Simulation summary

compound	case	functional	new Si-F bond length in the product [Å]
Si(110) with a single hydrogen atom chemisorbed on each first-layer silicon atom	etch step (*Si)(*SiH)2Si• + HF(g) → (*Si)(*SiH)2SiF + H(g) (the dangling bond taking F from HF), A_cell = 1.25 nm²	r²SCAN+rVV10	1.62